orthorhombic MgSiN2 (Pna2_1), (010) surface, d_slab = 16.2 Å by PBE → electron affinity 2.44 eV
ZrGeO4 (I4_1/a), (001) surface, d_slab = 7.9 Å by PBEsol → electron affinity 3.60 eV
GaBNP (Pmn2_1), Mn_B center, 1-in-8 replacement by r2SCAN (remark: doubtful: two programs disagree under PBEsol) → largest spin moment on one atom 3.501 μB
K4BePAs (R3m), (11-20) surface, 5.7 Å film by LDA → calculated smallest direct gap 0.955 eV
Mg2SnS3 (P-3m1), (10-10) surface, 16.4 Å film by r2SCAN → electron affinity 2.88 eV
TiSnTaS6 (P3m1), neutral Ti vacancy, 36-atom cell, from the pure elements by PBEsol (remark: doubtful: it includes the strain energy of another functional's geometry) → formation energy 7.43 eV
ZrSnS2Se2 (Pm), sheet, 1 layer by MACE-MPA-0+D3(BJ) (machine-learned potential) → cleavage energy 0.44 J/m²
Ge3N4 (I-43d), V_N⁰ center, simulation box of 28 atoms by PBE → largest spin moment on one atom 0.067 μB
Ti2PtNiSi2 (P2_1/m), (010) surface, d_slab = 7.4 Å by PBE (remark: doubtful: it includes the strain energy of another functional's geometry) → surface energy 2.37 J/m²
GaAl2P3 (C222), Ge substituting for Al (site 1 of 3), 1 in 8 by PBEsol → substitution energy 1.77 eV
C3Si (P-4m2), C_Si⁰ center, +1% biaxial (001) strain, 32-atom supercell, Si-rich conditions by SevenNet-0 (machine-learned potential) → formation energy 0.92 eV
ordered Sn0.5Ge0.5N (Ima2), (010) surface, d_slab = 11.5 Å by optB88-vdW → electron affinity 3.89 eV
AlB5As6 (Pm) by PBEsol → volume 15.1 Å³ per atom
Al3P2As (Imm2), (010) surface, d_slab = 17.6 Å by PW91 (remark: doubtful: it includes the strain energy of another functional's geometry) → surface energy 0.94 J/m²
Ba2ZrSnO6 (Fm-3m), Sb_Sn center, 1-in-4 replacement by r2SCAN (remark: doubtful) → net spin moment of the cell 0.407 μB, largest spin moment on one atom 0.072 μB
AgPAsI (Pmm2), (110) surface, 5.5 Å film by r2SCAN → electron affinity 4.35 eV